formula, space group, functional, remark, result
cubic NbBaO3, -, HSE06, without LO-TO splitting, highest optical phonon frequency at Γ 530 cm⁻¹
1T-NiTe2, P-3m1, rVV10, -, average DOS within approximately ±0.2 eV of the Fermi level 0.589 states/eV per atom; ⟨vF⟩ 5.407 10⁵ m/s
BaTe, P63/mmc, PBEsol, without LO-TO splitting, highest optical phonon frequency at Γ 117 cm⁻¹
Mg3Zn3SiO8, C2/m, SevenNet-l3i5 (machine-learned potential), -, E_f -2.14 eV atom⁻¹
Pt3SrSi2, P6/mmm, PBEsol, -, G_VRH 52.66 GPa; E_Hill 142.2 GPa; c11 192.5 GPa; c12 119.7 GPa; c13 130.3 GPa; c33 326.6 GPa
SnSrSSe, P4/mmm, PET-MAD-S 1.6 (machine-learned potential), -, atomic volume 27.7 Å³ per atom
TlNaTe2, P-6m2, r2SCAN, -, E_f -0.55 eV atom⁻¹
Ti2HfC2N, P3m1, HSE06, -, average DOS within approximately ±0.2 eV of the Fermi level 0.161 states/eV per atom
Al5Si, P-62m, r2SCAN, -, "average DOS within approximately ±0.2 eV of the Fermi level 0.417 states/eV per atom; Drude ħω_p (rms average over x, y and z) 11.56 eV; bare in-plane plasma frequency ωp,ab 11.48 eV; direction-averaged resistivity scaling figure of merit (ρ0λ) 5.581 10⁻¹⁶ Ω m²; ρ0λ within the basal plane 5.694 10⁻¹⁶ Ω m²"
Cu4SrAs2, R-3m, r2SCAN, -, computed energy band gap 0.00 eV
Au3PtCa2, R-3m, PBEsol, -, intrinsic resistivity at 300 K 18.8 micro-ohm cm
ordered ScHf0.5Zr0.5Ti2Sb2, Amm2, PBEsol, -, bulk modulus B0 114 GPa